{"formula": "monoclinic Cl2OSe", "sg": "No. 14", "xc": "r2SCAN+rVV10", "m* of holes at 19° from the normal to (001) [m₀]": 3.0, "effective mass of holes at 19° to the a-axis [m₀]": 9.9, "mh* along b [m₀]": 10}
{"formula": "monoclinic As4HfNiPd3Ti2", "sg": "No. 6", "xc": "r²SCAN", "C11 [GPa]": 179, "C12 [GPa]": 106, "C13 [GPa]": 97.2, "C22 [GPa]": 202, "C23 [GPa]": 117, "C33 [GPa]": 260}
{"formula": "orthorhombic Ba3Bi2CaO9", "sg": "No. 71", "xc": "r²SCAN", "energy above the ground-state hull [meV atom⁻¹]": 0.0, "atomisation energy per atom [eV/atom]": 4.80, "density ρ [g cm⁻³]": 7.09, "SOC-corrected formation energy [eV/atom]": -2.180}
{"formula": "tetragonal Ni9Sn2Ti", "sg": "No. 123", "xc": "r²SCAN", "formation energy [eV/atom]": -0.2}
{"formula": "tetragonal Pt2YZn2", "sg": "No. 139", "xc": "r²SCAN", "interband part of Im ε(ω) at a photon energy of 0.5 eV": 50, "interband part of Im ε(ω) at a photon energy of 0.75 eV": 45, "interband part of Im ε(ω) at a photon energy of 1 eV": 50, "interband part of Im ε(ω) at a photon energy of 1.25 eV": 26, "interband part of Im ε(ω) at a photon energy of 1.5 eV": 14, "interband part of Im ε(ω) at a photon energy of 2 eV": 14}
{"formula": "orthorhombic Co5Cr", "sg": "No. 38", "xc": "r²SCAN", "magnetization M [μB/atom]": 1.0}
{"formula": "orthorhombic FeRbSSe", "sg": "No. 71", "xc": "r2SCAN+rVV10", "a-axis electron effective mass [m₀]": 2.7, "b-axis electron effective mass [m₀]": 17, "me* along c [m₀]": 31}
{"formula": "monoclinic C10H10O12Zn2", "sg": "No. 14", "xc": "r2SCAN + spin-orbit coupling", "magnitude of the valence-band spin splitting [meV]": 0.00, "k-linear spin-splitting coefficient of the valence band [eV Å]": 0.00, "CB spin splitting [meV]": 0.00, "CB spin-splitting coefficient α [eV Å]": 0.00}